Relaxed structures from a DFT study of the reaction SiH2I2* → SiHI2* + H* on Si-terminated TaSi2(10-12) precovered with 3.9 N(CH3)2 per nm²

They can include metastable forms and reference structures, such as a clean host or a free molecule. Learned potentials proposed many of the starting structures, and made any amorphous part.

A slab (C12H36N6Si60Ta27), relaxed in rev-vdW-DF2 with the first 45 atoms held:
141
Lattice="14.3049 0 0 -4.6427 10.6756 0 0 0 25" pbc="T T F"
Si 10.787 1.638 6
Si 6.519 2.264 6.038
Si -0.298 5.197 6
Si 9.74 5.822 6.038
Si 2.923 8.755 6
Si -1.344 9.381 6.038
Si 13.721 0.529 6.488
Si 2.636 4.087 6.488
Si 5.857 7.646 6.488
Ta 8.317 0.564 6.88
Si 4.068 1.101 6.86
Ta 11.538 4.123 6.88
Si 7.289 4.66 6.86
Ta 0.454 7.681 6.88
Si 10.509 8.218 6.86
Ta 0.257 3.004 7.31
Ta 3.478 6.563 7.31
Ta 6.698 10.121 7.31
Ta 1.67 0.107 7.74
Ta 4.891 3.665 7.74
Ta 8.112 7.224 7.74
Si 9.069 3.049 7.759
Si -2.015 6.607 7.759
Si 1.205 10.166 7.759
Si 12.182 1.921 8.132
Si 1.098 5.48 8.132
Si 4.319 9.038 8.132
Si 6.761 2.045 8.581
Si 2.493 2.671 8.62
Si 9.981 5.604 8.581
Si 5.714 6.229 8.62
Si -1.103 9.162 8.581
Si 8.935 9.788 8.62
Si 9.695 0.936 9.069
Si -1.389 4.494 9.069
Si 1.831 8.053 9.069
Si 0.042 1.508 9.442
Si 3.263 5.067 9.442
Si 6.483 8.625 9.442
Ta 4.291 0.971 9.461
Ta 7.512 4.53 9.461
Ta 10.733 8.088 9.461
Ta 10.536 3.411 9.891
Ta -0.548 6.97 9.891
Ta 2.672 10.528 9.891
Ta 11.954 0.519 10.282
Si 5.053 3.477 10.318
Ta 0.865 4.078 10.28
Si 8.282 7.007 10.336
Ta 4.101 7.636 10.311
Si -2.826 10.554 10.307
Si 8.167 2.326 10.692
Si 11.393 5.887 10.68
Si 0.325 9.431 10.68
Si 12.781 3.092 11.143
Si 1.71 6.631 11.152
Si 4.911 10.207 11.166
Si 2.654 2.475 11.306
Si 5.925 6.032 11.276
Si 9.104 9.538 11.29
Si 5.683 1.353 11.749
Si 8.866 4.934 11.718
Si -2.236 8.439 11.77
Ta 0.252 1.431 12.026
Ta 3.515 4.978 12.002
Ta 6.702 8.519 12.016
Si -0.662 5.404 12.124
Si 10.349 1.909 12.171
Si 2.503 9.043 12.178
Ta 3.311 0.205 12.34
Ta 6.552 3.8 12.374
Ta 9.795 7.317 12.482
Ta 11.145 4.439 12.768
Ta 0.072 7.969 12.754
Si 12.164 0.403 12.867
Ta 7.955 0.865 12.857
Si 1.169 3.928 12.921
Si 4.291 7.55 12.947
Si -3.696 9.912 13.159
Si 4.114 2.732 13.285
Si 7.357 6.218 13.259
Si 8.888 3.311 13.612
Si -2.061 6.656 13.574
Si 0.913 10.329 13.555
Si 12.925 2.841 13.789
Si 1.989 6.485 13.8
Si 5.262 10.003 13.791
N 10.093 8.78 14.512
H 7.989 9.084 14.536
N 6.763 0.304 14.815
H 2.723 0.65 14.852
N 3.758 2.49 14.984
H 6.222 2.336 15.143
H 2.701 8.947 15.084
H -2.164 8.663 15.152
C 8.823 8.962 15.231
H 0.473 1.344 15.35
N -1.141 2.663 15.508
H 4.442 4.411 15.465
N 2.132 6.281 15.544
N 5.656 9.909 15.507
C 3.27 1.268 15.589
H 10.163 1.338 15.616
C -3.179 8.635 15.569
C 6.599 1.475 15.699
H 0.058 5.91 15.66
H 6.022 7.846 15.702
C 2.487 9.838 15.687
H 4.181 6.67 15.758
H 8.639 8.061 15.838
H 11.584 3.981 15.944
H 8.866 9.843 15.898
H 4.073 0.633 16.012
C 3.984 3.542 15.956
H 7.584 1.738 16.116
C -0.046 1.944 16.111
H -3.315 7.677 16.099
C 10.413 0.474 16.253
C 0.919 6.091 16.321
C 5.915 8.746 16.325
H -3.284 9.462 16.297
H 3.379 10.093 16.273
H 2.569 1.502 16.408
H 3.029 3.86 16.41
C 3.273 6.597 16.371
H 1.651 9.607 16.374
H 5.92 1.24 16.538
C 12.395 3.446 16.46
H 11.447 0.614 16.623
H 0.691 2.64 16.563
H 4.658 3.208 16.77
H -0.399 1.268 16.917
H 0.688 6.981 16.944
H 3.131 7.56 16.9
H 6.843 8.874 16.913
H -1.274 4.191 16.977
H 1.026 5.224 17.004
H 9.739 0.486 17.136
H 5.1 8.576 17.056
H 11.947 2.794 17.234
H 3.439 5.83 17.151
